DFT results

formula & case & theory & remark & Mo 3d5/2 BE (vs. E$_{F}$, one-point calibration to experiment) [eV] & XPS chemical shift of Mo 3d5/2 from the substrate component [eV] & initial-state component of the Mo 3d5/2 binding energy shift with respect to the substrate line [eV] & relaxation contribution to the Mo 3d5/2 chemical shift with respect to the substrate peak [eV] \\
\hline
bare Mo(110) & surface Mo atom (bonded to 10 Mo, and to Ti and I of the adsorbate; level with the adsorbate-free surface's top heavy atom; one of 4 alike) beside reacted TiI4 (split into I3Ti (on Mo) and I (on Mo)), coverage 0.89 per nm² & r2SCAN ΔSCF on r2SCAN+rVV10 geometries & its lab check passed, but had no case like this; other products may be lower & 227.56 & -0.34 & -0.31 & -0.03 \\